| Crystal | Symmetry | Case | Functional | Average outward displacement of the defect's nearest neighbors [Å] | Displacement d_max of the most displaced host atom [Å] |
|---|---|---|---|---|---|
| ordered Mg0.5Zn0.5O | Cm | neutral V_Mg (site 1 of 3), 36-atom host supercell | r²SCAN | 0.233 | 0.295 |
| Sc4PdNi2Cu | R-3m | neutral V_Pd, 32-atom host supercell | r²SCAN | -0.075 | 0.078 |
| Cd2Hg5Te7 | I-4m2 | neutral Hg_Te (site 2 of 4), 28-atom host supercell | r²SCAN | 0.029 | 0.190 |
| CaPtPb2O6 | Cmmm | neutral V_Pb, 30-atom host supercell | r²SCAN | 0.273 | 0.383 |
| Hf5MoN6 | P-6m2 | neutral V_N (site 2 of 3), 48-atom host supercell | r²SCAN | 0.017 | 0.055 |
| Ca2MnPd9 | P4/mmm | neutral Ca_Pd (site 2 of 4), 24-atom host supercell | r²SCAN | 0.062 | 0.214 |
| In4Al3P2As5 | P1 | neutral P_As (site 4 of 5), 28-atom host supercell | r²SCAN | -0.060 | 0.063 |
| GaAl3N3P | Cm | neutral V_Ga (next to 4 N), 32-atom host supercell | r²SCAN | 0.252 | 0.302 |
| InGa2AsSb2 | Pm | neutral V_As (next to 4 Ga), 24-atom host supercell | r²SCAN | -0.014 | 0.566 |
| TaRu2Pt | P4/mmm | neutral Ta_Ru, 32-atom host supercell | r²SCAN | 0.038 | 0.134 |
| Ge13C | I-4m2 | neutral V_Ge (site 2 of 7), 28-atom host supercell | r²SCAN | -0.178 | 0.265 |
| VCo3Si5 | I-4m2 | neutral vanadium on the Co site (next to 8 Si), 36-atom host supercell | r²SCAN | 0.125 | 0.289 |
| MoSeTe | P-3m1 | neutral V_Te (site 2 of 2), 36-atom host supercell | r²SCAN+rVV10 | 0.080 | 0.167 |
| Ag12InSn3 | P4/mmm | neutral V_Ag (site 3 of 5), 32-atom host supercell | r²SCAN | -0.028 | 0.053 |
| BaZnGa2Al | I-4m2 | neutral Al_Ga, 25-atom host supercell | r²SCAN | 0.016 | 0.042 |
| MgCd3S3Te | Cm | neutral Cd vacancy (site 5 of 6), 32-atom cell | r²SCAN | -0.091 | 0.314 |
| ordered Hf0.25Zr0.75Co | Pmmm | neutral V_Hf, 32-atom host supercell | r²SCAN | 0.397 | 0.562 |
| Te2Se | R3m | neutral Se_Te (3-fold site), 48-atom host supercell | r²SCAN+D3(BJ) | -0.026 | 0.063 |
| Y3AgGa12 | P4/mmm | neutral Ag_Y (site 2 of 2), 32-atom host supercell | r²SCAN | -0.080 | 0.483 |
| Rh2PdSn | I4/mmm | neutral Pd vacancy, 32-atom cell | r²SCAN | -0.022 | 0.074 |
| BaMgPF | P4/nmm | neutral V_P, 64-atom host supercell | r²SCAN | -0.007 | 0.067 |
| MgSn2O5 | Cmc21 | neutral V_O (site 3 of 5), 32-atom host supercell | HSE06 | 0.027 | 0.341 |
| ordered GaP0.25As0.75 | Amm2 | neutral V_P, 32-atom host supercell | r²SCAN | -0.136 | 0.418 |
| Ga2AlP3 | P3m1 | neutral Ga_P (site 1 of 6), 36-atom host supercell | PBEsol | 0.067 | 0.129 |